Computed values

We ran rev-vdW-DF2 on TiSeS in R-3m (4 + 4 superlattice) and found that its volume is 20 A^3/atom.

When RhAl$_4$ in I4/m, #87 is calculated with MACE-MPA-0 (machine-learned potential), the bulk modulus K is 129 GPa.

We ran DFT (PBEsol) on ZnAs$_2$ in I4$_1$22, #98 and found that its bulk modulus K is 55 GPa. When ZnAs2 (P21/c) is measured, the bulk modulus is 56 GPa.

When BaLiCuO$_2$ in Imma, #74 (superlattice period 1 + 1) is calculated with HSE06 hybrid DFT, the volume is 16 A^3/atom.

We ran DFT (PBEsol) on Mg4PdPtCu6 in R-3m (1 + 1 superlattice) and found that its formation energy from the elements is -0.3 eV atom⁻¹.

When In$_2$BrCl in Pmmn, #59 (superlattice period 4 + 4) is calculated with DFT-LDA (remark: doubtful: it includes the strain energy of another functional's geometry), the formation energy from the elements is -0.9 eV atom⁻¹.

When TlInSn2Bi2 in Pm (2 + 2 superlattice) is calculated with DFT (PBEsol), the crystal density is 9.545 g/cc, the mean nearest-neighbour distance is 3.333 Å, the lattice parameter a is 8.390 Å, the cell parameter along the b axis is 3.418 Å, the cell length c is 11.82 Å and the cell angle beta (conventional cell) is 90.80 °.

When wurtzite ZnO in P6$_3$mc, #186 is calculated with HSE06 hybrid DFT, the isotropic shear modulus μ (Hill approximation) is 46.89 GPa, the VRH Young's modulus is 127.0 GPa, the elastic stiffness coefficient c$_{11}$ is 212.4 GPa, the elastic stiffness coefficient c$_{12}$ is 120.8 GPa, the elastic stiffness coefficient c$_{13}$ is 104.4 GPa and the elastic stiffness coefficient c$_{33}$ is 218.6 GPa. As measured, ZnO (P63mc) has a shear modulus of 46.3 GPa (zincite, 298 K, isotropic average, constant electric field), a Young's modulus of 123.5 GPa (polycrystal, 298 K), a C11 of 209.7 GPa (single crystal), a C12 of 118 GPa (wurtzite, single crystal), a C13 of 105.1 GPa (single crystal) and a C33 of 217 GPa (hexagonal).

We ran r2SCAN meta-GGA on Ba2MoWO8 in I-4 (1 + 1 superlattice) and found that its volume is 17 A^3/atom.

When VMoGe4 in Cmmm (1 + 1 superlattice) is calculated with r2SCAN meta-GGA, the volume is 15 A^3/atom.

We ran r2SCAN meta-GGA on TiTaRe$_2$Mo$_2$ in Imm2, #44 (superlattice period 1 + 1) and found that its formation energy from the elements is -0.1 eV atom⁻¹.

We ran PET-OMat-S (machine-learned potential) on Sr2LiCuP2 in Pmm2 (1 + 1 superlattice) and found that its bulk modulus K is 51 GPa.